With HSE06 on r²SCAN geometries, we obtain for an In atom (bonded to 5 O at 2.09 to 2.31 Å) in reduced-density amorphous InGaZnO₄ (ρ = 4.75 g cm⁻³) (pristine, quenched model 2) (remark: such values missed their lab check, which had only other elements; a learned potential made the glass) a C_Q(¹¹⁵In) of -158 MHz.

Calculations on the etch step (*O)2SiF2 + CF2(g) → (*O)SiF2-CF2-*O (CF2 inserting into the Si-O back bond) on F-covered SiO₂(0001) (α-quartz, 9.7 F/nm²) (cell area 1.44 nm²) with HSE06-D3(BJ)//r²SCAN+rVV10 with a CCSD(T) cluster correction (remark: r2SCAN+rVV10 missed its lab check on barriers) yield a forward barrier from the adsorbed state of 1.15 eV, a transition-state energy relative to the separated reactants of 0.98 eV, a ΔE‡_rev of 1.22 eV and an overall energy barrier (largest rise from any state to a later one) of 1.15 eV.

With RPBE//r²SCAN+rVV10, we obtain for the reaction O-H* + AlEt3 → O-AlEt2* + C2H6 (first ligand exchange) on hydroxylated monoclinic HfO₂(-111) with 2.3×10¹⁴ cm⁻² terminal and 2.3×10¹⁴ cm⁻² bridging OH groups (1.31 nm² supercell) (remark: r2SCAN+rVV10 missed its lab check on barriers; other bonds change too) an E_a (relative to the adsorbed state) of 0.42 eV, a transition-state energy relative to the separated reactants of 0.19 eV and an E_a,rev (from adsorbed products) of 1.18 eV.